First-principles data

(110) tetragonal NbP surface (space group #109), 5.9 Å film | PBEsol | surface energy 2.5 J/m²
La4N2S3 (space group Pnnm), (100) surface, 13.6 Å film | r2SCAN+D3(BJ) | surface energy 1.3 J/m²
Ag8SO3 (space group F-43m) | LDA | formation energy 0.0 eV per atom
(110) cubic CdO surface (space group #225), 5.1 Å film | LDA (VWN) (remark: doubtful: it includes the strain energy of another functional's geometry) | surface energy 1.6 J/m² [measured: CdO (Fm-3m): mean surface energy = 0.5 J/m² (rough surface enthalpy from heat of dissolution of powder, heat of solution calorimetry)]
Ge3SiO8 (space group C2/m), neutral Si-on-Ge antisite (site 2 of 2), 36-atom cell | r2SCAN | mean outward shift of the defect site's first shell of neighbours -0.073 Å | largest shift of a host atom 0.086 Å
trigonal ordered In0.25Ga0.75As (space group #156) | HSEsol | calculated widest gap near the Fermi level 0.620 eV | calculated gap between filled and empty levels 0.620 eV [measured: In0.25Ga0.75As (alloy, F-43m): band gap = 1.18 eV (film, strained on GaAs, optical measurement)]
(11-20) trigonal Ge5Si2C surface (space group #156), 9.4 Å film | PBEsol | electron affinity 4.5 eV
cubic Mg2OsH6 (space group #225), Sc_Mg, 1 in 8 | PBEsol (remark: doubtful) | net spin moment of the cell 0.332 μB | largest spin moment on one atom 0.088 μB
C54 TiGe2, neutral O_i, 36-atom cell, Ge-rich | r2SCAN | formation energy -0.8 eV
Y3InN4 (space group R-3m), under +1.2% of biaxial strain in the (0001) plane ({111} on the underlying cubic axes) | PBEsol | calculated widest gap near the Fermi level 0.918 eV | calculated gap between filled and empty levels 0.918 eV
Ba3Al2Si2, (010) film, about 10 Å thick, with Ca for the outermost Ba | PBE | mean distance to the nearest neighbour 2.867 Å | height between the outermost atoms 7.855 Å | distance from a replaced site to the nearest atom of the rest of the film 3.175 Å
cubic Cd2AuAg (space group #225), Zn_Au, 12.5% Zn | LDA | density of states within about 0.4 eV of the Fermi level 0.250 states/eV per atom
CuAu-ordered Al0.5Ga0.5As | PBE | calculated band gap 0.9 eV
(100) orthorhombic LaLuO3 surface (space group #62), 9.0 Å film | PBE | ionization potential 5.3 eV
rhombohedral NbSi3C4 (space group #160), neutral V_Si (site 1 of 3), 32-atom cell | r2SCAN (remark: doubtful: the average over energy may be far from the value at the Fermi level itself, and can even change the other way) | density of states within about 0.4 eV of the Fermi level 0.319 states/eV per atom
TaTi3Si4 (space group Pmmm), Zr substituting for Ta, 1 in 4 | r2SCAN | density of states within about 0.4 eV of the Fermi level 0.545 states/eV per atom
cubic ordered Cs0.75K0.25F (space group #221) | rSCAN | mean electron effective mass 0.46 electron masses
(100) tetragonal ordered Sc0.75In0.25N surface (space group #139), 9.0 Å film | PBEsol | ionization potential 4.0 eV
cubic Li4ZnCdCl8 (space group #216) | SCAN (remark: doubtful: it includes the strain energy of another functional's geometry) | energy of mixing from Li2ZnCl4 and Li2CdCl4 in the I41/amd structure 4.262 meV/atom
tetragonal ZrN (space group #139), neutral N_i, under -0.75% of biaxial strain in the (001) plane, 32-atom cell | PBE | largest shift of a host atom 0.313 Å
PdNiGeSi (space group Pmc21) | PBE | density of states within about 0.2 eV of the Fermi level 0.295 states/eV per atom
tetragonal HfZrGe2O8 (space group #82), Al_Ge (site 2 of 2), 1 in 4 | PBE | net spin moment of the cell 1 μB | largest spin moment on one atom 0.106 μB
tetragonal TaVSe8 (space group #89) | TPSS | density of states within about 0.4 eV of the Fermi level 0.262 states/eV per atom | spin polarisation near the Fermi level 3.78 % | largest spin moment on one atom 0.676 μB
trigonal ordered InSe0.5S0.5 (space group #164) | LDA | elastic constant C33 44.67 GPa | elastic constant C44 10.98 GPa | Poisson's ratio (Hill average) 0.282